DFT (r2SCAN) run on Ag2Zn2GeSiTe6 in P21 finished: net magnetic moment μ = 0.00 μB/atom
DFT (r2SCAN) run on 9R-BaSiO3 finished: net magnetic moment μ = 0.00 μB/atom
optB86b-vdW run on 1T-ZrSe2 in P-3m1 finished: net magnetic moment μ = 0.00 μB/atom
DFT (r2SCAN) run on La3MnN5 in I4/mcm finished: net magnetic moment μ = 0.11 μB/atom
DFT (r2SCAN) run on CuAg2Zn3 in P-3m1 finished: net magnetic moment μ = 0.00 μB/atom
DFT (r2SCAN) run on Ca6MgNiPt in Immm finished: net magnetic moment μ = 0.00 μB/atom
r2SCAN+U run on Li3UF6 in Cmcm (remark: the magnetic order is undecided) finished: net magnetic moment μ = 0.30 μB/atom
r2SCAN+U run on YCuO3 in Cmme finished: net magnetic moment μ = 0.00 μB/atom
DFT (r2SCAN) run on Sc3P2S in Immm finished: net magnetic moment μ = 0.00 μB/atom
DFT (r2SCAN) run on FeAsSe in P21/c finished: net magnetic moment μ = 0.00 μB/atom
r2SCAN+rVV10 run on NaMg4Ag3Sb4 in P-43m finished: net magnetic moment μ = 0.00 μB/atom
r2SCAN+rVV10 run on BaSbO3 in R-3 finished: net magnetic moment μ = 0.00 μB/atom